Simulation summary

At the r²SCAN+rVV10 level, the reaction Ru(tmm)(CO)3 → Ru(tmm)(CO)2* + CO* (Ru(tmm)(CO)3 = tricarbonyl(trimethylenemethane)ruthenium) at a full inhibitor layer of iodoethane (bound by EtI → C2H4* + I* + ½ H2; 2.5 per nm²) on clean (0001) surface of ruthenium (supercell area of 1.57 nm²) (remark: not checked against measurements; the inhibitors move aside, over an unknown barrier) shows a reaction energy with the products still adsorbed, referenced to the separated reactants of -1.34 eV. According to HSE06-D3(BJ)//r²SCAN+rVV10, the reaction Cl* + H* → HCl(g) (recombinative desorption) at the two atoms of one dimer (Si-Cl and C-H) on Si(001)-(2×1), bare except at the reaction site (surface supercell of 2.36 nm²) (remark: not checked against measurements) has an energy change of reaction, final state = separated products of 3.19 eV, a reaction energy to the adsorbed products, before desorption of 2.93 eV and an energy required to desorb the gaseous product of 0.26 eV. According to HSE06-D3(BJ)//r²SCAN+rVV10, the reaction MoO2Cl2 → MoO2Cl2* (in which the surface's O-Si bond parts) at a full inhibitor layer of butanethiol (bound by BuSH → C4H9S* + H*; 0.7 per nm²) on dried amorphous SiO2, with strained, exposed Si and 1.4 free OH per nm² (1.45 nm² cell) (remark: not checked against measurements; one patch of a glass that a learned potential made; the slab has a lower form) has a reaction energy with the products still adsorbed, referenced to the separated reactants of -1.61 eV. According to r²SCAN on r²SCAN+rVV10 geometries, the reaction P-O + H2 → P-H + H-O of one molecule with one P-O bond in B/P co-doped amorphous silica (3 B and 2 P per 14 Si, Si28B6P4O75 supercell) (attack at P 4-fold coordinated by O, leaving O linked to 1 P and 1 Si with a 163° bond angle, one 1.57 Å bond chosen for low product energy) (remark: the same calculation in r2SCAN+rVV10 missed its lab check on reaction energies; the glass is a bond-switching model) has an energy of the product minus that of the free molecule plus the empty glass of -0.12 eV.